Computed values

rhombohedral magnesium zinc telluride Mg₄ZnTe₅ [R3m, #160] / HSE06 / calculated band-gap energy: 2.51 eV
trigonal indium(I) selenide [P-3m1, #164], biaxially strained by -0.5% in the (11-20) plane / optB86b-vdW / density of states N(E) averaged over approximately EF ± 0.2 eV: 0.299 states/eV per atom / average vF: 8.270 10⁵ m/s / strain energy Es: 0.306 meV per atom / mean biaxial stress (tension positive): -0.317 GPa
monoclinic BaSrAu₂Si₄P₆ [Pm, #6] / GGA-PBEsol / CBM effective mass: 0.44 mₑ
orthorhombic magnesium cadmium selenide MgCdSe₂ [Pmn2₁, #31] / PET-OMAD-S (machine-learned potential) / E_f: -0.83 eV atom⁻¹
KSe4S4 [I-4] / MS-B86bl / E_f: -0.03 eV atom⁻¹
LuLiSTe [R-3m] / GGA-PBEsol (remark: without LO-TO splitting) / highest-frequency Γ mode without LO–TO splitting: 318 1/cm
orthorhombic In₆PAs₅ [C222, #21] / AM05 (remark: doubtful: it includes the strain energy of another functional's geometry) / E_f: -0.21 eV atom⁻¹
orthorhombic phosphorus trifluoride [Ama2, #40] / HSE06+D3(BJ) (remark: without LO-TO splitting) / highest-frequency Γ mode without LO–TO splitting: 867 1/cm
trigonal silver nickel antimonide AgNiSb₂ [P-3m1, #164] / r²SCAN / (ρλ)_ab: 11.70 10⁻¹⁶ Ω m² / out-of-plane (c-axis) ρλ product: 21.99 10⁻¹⁶ Ω m²
Mo2InGaO6 [Pm] / r²SCAN / softest optical mode frequency at q = 0 (negative if unstable): -80.62 1/cm
orthorhombic CdHg₂ZnTeS₃ [Amm2, #38], +2.25% [010]/[001] shear strain / B1WC / calculated band-gap energy: 0.86 eV
tetragonal Ga₄As₂BiP [I-4, #82], +1.6% biaxial strain parallel to (110), zero out-of-plane strain / r²SCAN / strain energy Es: 6.032 meV per atom / mean biaxial stress (tension positive): 2.417 GPa
monoclinic Bi₂Sb₂SSeTe₄ [Cm, #8] / r2SCAN+D3(BJ) / V/N: 31.2 A^3/atom
AlN [F-43m], -1% uniaxial strain along [111] / LDA / strain energy Es: 1.399 meV per atom / uniaxial stress σ (positive in tension): -4.428 GPa
HgCdTe2 [P3m1] / optB86b-vdW / density of states N(E) averaged over approximately EF ± 0.2 eV: 0.602 states/eV per atom
tetragonal rubidium lithium vanadium oxide RbLi₂VO₄ [I-42m, #121] / BLYP / direction-averaged hole mass mh (harmonic mean): 2.043 mₑ
orthorhombic PdAg intermetallic [Fddd, #70] / HSE06 / density of states N(E) averaged over approximately EF ± 0.4 eV: 0.232 states/eV per atom
cubic In₃BN₄ [P-43m, #215], at 3 GPa / GGA-PBEsol / density of states N(E) averaged over approximately EF ± 0.2 eV: 0.042 states/eV per atom
trigonal indium aluminum antimonide InAlSb₂ [P3m1, #156], biaxially strained by -0.75% in the (0001) plane / r²SCAN / out-of-plane strain normal to (0001): 0.351 %
orthorhombic HgCd₃Se₂Te₂ [Cmm2, #35] / GGA-PBEsol / V/N: 31.3 A^3/atom
orthorhombic TaNb₃Mo₄ intermetallic [Pmmm, #47] / GGA-PBEsol / E_f: -0.15 eV atom⁻¹
PtZn3 [P4/mmm] / GGA-PBEsol / elastic constant C13: 116.2 GPa / elastic constant C33: 116.6 GPa / elastic constant C44: 36.97 GPa / directionally averaged bare plasma frequency: 7.630 eV / intraband plasma frequency ωp (E ∥ ab): 7.095 eV / free-carrier plasma energy in the c direction: 8.600 eV
monoclinic K₂HSBr [P2₁/m, #11] / PET-MAD-S 1.6 (machine-learned potential) / E_f: -1.39 eV atom⁻¹
3R-niobium diselenide, biaxially strained by +0.5% in the (0001) plane / rVV10 / softest optical mode frequency at q = 0 (negative if unstable): 122.1 1/cm